La2GeMoO8 (I-4, No. 82), neutral Ge monovacancy, simulation box of 48 atoms by r²SCAN => average outward relaxation of the first-neighbor shell around the defect 0.380 Å, largest displacement of a host atom 0.588 Å
MgPt6Ga (P4/mmm, No. 123) by rev-vdW-DF2 => N(E) within ~0.4 eV of E_F 0.654 states/eV per atom
Sr2CdAl7 (P-4m2, No. 115) by vdW-DF => N(E) within ~0.4 eV of E_F 0.246 states/eV per atom
YCr2O6 (11-20) (P-31m, No. 162), t_film = 9.8 Å by r²SCAN => EA 5.58 eV
NaH2S2O4 (C2) by AM05 => calculated maximum bandgap in the neighbourhood of the Fermi energy 3.888 eV, calculated energy of the lowest unoccupied state relative to the highest occupied state 3.888 eV
LaTaGe, film with its surfaces parallel to the (100) planes, thickness: approx. 8 Å, indexing: ordered cell, substitution: Sc for outermost La by HISS => work function φ 4.33 eV
Ag2In (Pnma) by r²SCAN => average volume per atom 18.9 Å³ per atom
MgTl2ZnF6 (P4/mmm), In substituting for Tl, 25% In by HSE06 => a-axis lattice constant 5.846 Å, c-axis lattice parameter 4.132 Å, mean dopant–neighbour distance over the 12 closest atoms 2.919 Å, relative change in volume per atom -0.144 %
ScHfZnIn (P4mm, No. 99), Zn-site Hg, 1 out of 8 by PBEsol => N(E) within ~0.4 eV of E_F 0.773 states/eV per atom
ordered SnS1.5Se0.25Te0.25 (P3m1, No. 156), Sn-site Al (site 4 of 4), 1 out of 16 by OFR2 (remark: doubtful: it includes the strain energy of another functional's geometry) => energy of substitution -0.79 eV
LaAgIn5 (P4/mmm, No. 123), La-site Sr, 1 out of 4 by PBEsol => N(E) within ~0.4 eV of E_F 0.462 states/eV per atom
MnBr2 (P63mc), neutral Mn vacancy, 24-atom cell by r2SCAN+rVV10 => total spin moment per cell 32.99 μB, largest single-site spin moment (m_max) 4.513 μB
Ba2MgPd4In3 (C222, No. 21), Ba-site La, 1 out of 6 by PET-OMat-S (machine-learned potential) => energy of substitution -0.21 eV
GdCuO2, film with its surfaces parallel to the (11-20) planes, thickness: approx. 7 Å, indexing: ordered cell by PBEsol => largest single-site spin moment (m_max) 6.819 μB
KIrSe2 (R-3m, No. 166) by MACE-MPA-0 (machine-learned potential) => average volume per atom 23.4 Å³ per atom
Mg3Sc3Pd2Au (10-10) (P-62m, No. 189), t_film = 12.4 Å by PBEsol => surface energy σ 1.27 J/m^2
Ag6ZnGa (P4/mmm, No. 123) by r2SCAN+D4 => N(E) within ~0.4 eV of E_F 0.278 states/eV per atom
BaPtAl2 (001) (Cmcm, No. 63), t_film = 11.0 Å by HSE06 => work function φ 3.33 eV
YCuPb, film with its surfaces parallel to the (10-10) planes, about 8 Å thick, with nickel in place of the outermost copper by HSE06 => work function φ 4.58 eV
ZrCoSi (Pnma, No. 62) by r²SCAN => average volume per atom 14.6 Å³ per atom
La4PSe2S (I4/mmm, No. 139) by LDA (remark: doubtful: it includes the strain energy of another functional's geometry) => energy of mixing ΔE_mix (reference states: La4PSe3 and La4PS3, both in space group I4/mmm) 12.56 meV atom⁻¹
Sr2RhAuN (P4/mmm, No. 123), N-site O, 1 out of 6 by HSE06 => N(E) within ~0.4 eV of E_F 0.312 states/eV per atom
RuRh2NiAl4 (P4mm, No. 99) by PBEsol => calculated E_g 0.00 eV
LaOAt (P4/nmm, No. 129), two-dimensional (2D) nanosheet, 2 ML by HSE06+D3 => mean NN distance 2.780 Å, thickness d from the bottommost to the topmost atom 16.17 Å, mean interlayer d-spacing 9.777 Å
Mg5ZnO6 (P-3m1, No. 164), neutral O monovacancy (site 1 of 3), 48-atom host supercell, chemical potentials taken from the elemental phases by r2SCAN+D4 => defect formation energy 7.53 eV
CaNiO3 (R-3c, No. 167), Ca-site Y, 1 out of 8 by r²SCAN => energy of substitution -3.96 eV
VAl5, film with its surfaces parallel to the (10-10) planes, ~13 Å slab cut parallel to the {11-20} planes of the hexagonal parent structure by PBEsol+DMFT => largest persistent d-electron local moment in the paramagnet 3.036 μB, largest equal-time local magnetic moment of any d shell 3.325 μB
La6BiAs3Te2 (P-1), neutral As vacancy (site 1 of 2), 36-atom cell by r²SCAN => N(E) within ~0.4 eV of E_F 0.441 states/eV per atom
ScNiGa2 (010) (Cmcm, No. 63), t_film = 9.5 Å by HSE06 => work function φ 3.37 eV
ordered Ga0.25Al0.75As (I-42m, No. 121), Al-site Si (site 1 of 2), 1 out of 15 by r²SCAN => a-axis lattice constant 5.663 Å, c-axis lattice parameter 11.34 Å, mean dopant–neighbour distance over the 4 closest atoms 2.388 Å, relative change in volume per atom -0.515 %
VB3 (C2/m, No. 12), B-site Al (4-fold site), 1 out of 18 by r²SCAN => N(E) within ~0.4 eV of E_F 0.205 states/eV per atom
Mg5Ta4 (I4/mmm, No. 139) by SG4 => average volume per atom 19.5 Å³ per atom